Calculated properties

Q: What does r2SCAN, from the optical spectrum give for Hf$_{12}$MgLi$_{3}$N$_{16}$ [C2/m]?
A: The intraband plasma frequency is 4.04 eV.

Task: estimate the PBEsol, from the optical spectrum result for Pd8SiS [P-4] (wavelength: 633, thickness: 10).
Answer: intraband plasma frequency 2.85 eV

Task: estimate the PBEsol, from the optical spectrum result for Bi$_{4}$Ba$_{3}$O$_{12}$ [Im$\bar{3}$m] (wavelength: 633, thickness: 10).
Answer: intraband plasma frequency 2.93 eV

Q: What does r2SCAN, from the optical spectrum give for Fe$_{3}$Ho$_{2}$Si$_{5}$ [P4/mnc] (wavelength: 250, thickness: 10)?
A: The intraband plasma frequency is 1.27 eV.